First-principles data

When tetragonal Ba-122 (BaFe$_{2}$As$_{2}$) (space group I4/mmm, No. 139) is calculated with r2SCAN, the daylight transmittance at a film thickness of 200 nm is 0.0 %, the reflectance (633 nm) is 46 %, the −ε$_{1}$/ε$_{2}$ at 633 nm is 0.00 and the 633 nm reflectivity contrast between light polarizations is 9 points.
When tetragonal iron tetranitride (FeN$_{4}$) (space group P4/mmm, No. 123) is calculated with r2SCAN, the daylight transmittance at a film thickness of 200 nm is 0.0 %, the reflectance (633 nm) is 43 %, the −ε$_{1}$/ε$_{2}$ at 633 nm is 0.00 and the 633 nm reflectivity contrast between light polarizations is 5 points.
We ran r2SCAN on cubic dicalcium nitride (Ca$_{2}$N) (space group Fd$\bar{3}$m, No. 227) and found that its daylight transmittance at a film thickness of 200 nm is 8 %.
We ran r2SCAN on tetragonal molybdenum dioxide (MoO$_{2}$) (space group I4/m, No. 87) and found that its daylight transmittance at a film thickness of 200 nm is 9 %.
When hexagonal TaSnS$_{2}$ (space group P6$_{3}$/mmc, No. 194) is calculated with r2SCAN, the daylight transmittance at a film thickness of 200 nm is 0.0 %.
We ran r2SCAN on hexagonal Ni$_{2}$Ba$_{2}$S (space group P6$_{3}$/mmc, No. 194) and found that its daylight transmittance at a film thickness of 200 nm is 0.0 %.